{"compound": "CsSrVI6", "space_group": "C2", "method": "r2SCAN+U+rVV10 shifted to the HSE06 gap", "refractive index at long wavelengths": 1.90, "electronic permittivity": 3.61, "refractive index at 589 nm": 2.12, "birefringence at long wavelengths": 0.036, "birefringence at 589 nm": 0.298, "onset of direct absorption at 1 per μm [eV]": 2.14}
{"compound": "BaMo2F8", "space_group": "Immm", "method": "r2SCAN+U shifted to the HSE06 gap", "refractive index at long wavelengths": 1.64, "electronic permittivity": 2.69, "refractive index at 589 nm": 1.66, "birefringence at long wavelengths": 0.069, "birefringence at 589 nm": 0.074, "Abbe number": 50}
{"compound": "KNaLaTaO5", "space_group": "P4/nmm", "method": "r2SCAN shifted to the HSE06 gap", "refractive index at long wavelengths": 1.83, "electronic permittivity": 3.36, "refractive index at 589 nm": 1.86, "birefringence at long wavelengths": 0.006, "birefringence at 589 nm": 0.009, "Abbe number": 42}
{"compound": "GaUBr5", "space_group": "C2/c", "method": "r2SCAN+U shifted to the HSE06 gap", "refractive index at long wavelengths": 1.94, "electronic permittivity": 3.75, "refractive index at 589 nm": 2.03, "birefringence at long wavelengths": 0.133, "birefringence at 589 nm": 0.170, "onset of direct absorption at 1 per μm [eV]": 2.75}
{"compound": "Cs4P3", "space_group": "Cmcm", "method": "r2SCAN+rVV10 shifted to the HSE06 gap", "refractive index at long wavelengths": 2.73, "electronic permittivity": 7.46, "refractive index at 589 nm": 2.55, "birefringence at long wavelengths": 0.736, "birefringence at 589 nm": 0.842, "onset of direct absorption at 1 per μm [eV]": 1.01}
{"compound": "KTiCl3", "space_group": "P1", "method": "r2SCAN+U+rVV10 shifted to the HSE06 gap", "refractive index at long wavelengths": 1.74, "electronic permittivity": 3.03, "refractive index at 589 nm": 1.78, "birefringence at long wavelengths": 0.091, "birefringence at 589 nm": 0.122, "onset of direct absorption at 1 per μm [eV]": 2.61}
{"compound": "C18H18S4", "space_group": "P21/c", "method": "r2SCAN+rVV10 shifted to the HSE06 gap", "refractive index at long wavelengths": 1.96, "electronic permittivity": 3.83, "refractive index at 589 nm": 2.06, "birefringence at long wavelengths": 0.364, "birefringence at 589 nm": 0.445, "Abbe number": 10}
{"compound": "K2NaNpO5", "space_group": "Immm", "method": "r2SCAN shifted to the HSE06 gap", "refractive index at long wavelengths": 1.83, "electronic permittivity": 3.35, "refractive index at 589 nm": 1.89, "birefringence at long wavelengths": 0.041, "birefringence at 589 nm": 0.025, "Abbe number": 20}